Calculated properties

With r2SCAN, we obtain for a pair of substitutional molybdenum (replacing copper) and interstitial boron atoms in Cu (space group #225) (supercell of 108 sites, pair distance 2.01 Å, 4 shared host neighbours, B with 5 neighbouring Cu) a d$_{min}$(B-Cu) of 1.92 Å.